Simulation summary

Ni_2 on clean GaN(10-10), lowest-energy flat-lying configuration / r2SCAN+rVV10 / shortest Ni-Ni distance within the cluster: 2.29 Å / shortest distance to a surface N atom: 1.91 Å / net Bader charge on the cluster: 0.36 e / net Hirshfeld spin moment on the cluster: 2.2 μB / adhesion energy against the free cluster frozen in this shape (positive if bound): 4.96 eV
2-atom nickel nucleus on the surface of monolayer MoS2, lowest-energy 3D or upright configuration / r2SCAN+rVV10 / shortest Ni-Ni distance within the cluster: 2.19 Å / shortest distance to a surface S atom: 2.16 Å / net Bader charge on the cluster: 0.33 e / net Hirshfeld spin moment on the cluster: 2.1 μB / adhesion energy against the free cluster frozen in this shape (positive if bound): 2.85 eV
supported Ni_6 cluster on θ-TaN(0001) terminated by a complete NH layer at the next N positions, lowest-energy flat-lying configuration / DFT (PBEsol) (remark: a lower flat form between the capping groups may have been missed; an idealized termination) / shortest Ni-Ni distance within the cluster: 2.20 Å / shortest distance to a surface H atom: 2.13 Å / net Bader charge on the cluster: -0.25 e / net Hirshfeld spin moment on the cluster: 5.4 μB / adhesion energy against the free cluster frozen in this shape (positive if bound): 1.05 eV
Ni_5 on clean AlN(10-10), lowest-energy 3D or upright configuration / r2SCAN+rVV10 (remark: the program warned about an electronic state) / shortest Ni-Ni distance within the cluster: 2.24 Å / shortest distance to a surface N atom: 2.00 Å / net Bader charge on the cluster: -0.43 e / net Hirshfeld spin moment on the cluster: 0.0 μB / adhesion energy against the free cluster frozen in this shape (positive if bound): 7.83 eV
Ru(0001)-supported Ni6 cluster, lowest-energy flat-lying configuration / r2SCAN+rVV10 / shortest Ni-Ni distance within the cluster: 2.45 Å / shortest distance to a surface Ru atom: 2.38 Å / net Bader charge on the cluster: 0.07 e / net Hirshfeld spin moment on the cluster: 4.2 μB / adhesion energy against the free cluster frozen in this shape (positive if bound): 14.67 eV
a 4-atom Ni cluster on Ti(0001), lowest heaped or upright form / DFT (PBEsol) (remark: the program warned about an electronic state; the slab's magnetism may be an artefact) / shortest Ni-Ni distance within the cluster: 2.29 Å / shortest distance to a surface Ti atom: 2.35 Å / net Hirshfeld spin moment on the cluster: 0.0 μB / adhesion energy against the free cluster frozen in this shape (positive if bound): 11.35 eV
W(110)-supported Ni4 cluster, lowest-energy flat-lying configuration / r2SCAN+rVV10 / shortest Ni-Ni distance within the cluster: 2.54 Å / shortest distance to a surface W atom: 2.37 Å / net Bader charge on the cluster: -1.50 e / net Hirshfeld spin moment on the cluster: 0.0 μB / adhesion energy against the free cluster frozen in this shape (positive if bound): 14.96 eV
a 4-atom Ni cluster on bare NiAl(110), lowest flat-lying form / r2SCAN+rVV10 / shortest Ni-Ni distance within the cluster: 2.33 Å / shortest distance to a surface Al atom: 2.30 Å / net Bader charge on the cluster: -2.04 e / net Hirshfeld spin moment on the cluster: 2.8 μB / adhesion energy against the free cluster frozen in this shape (positive if bound): 8.91 eV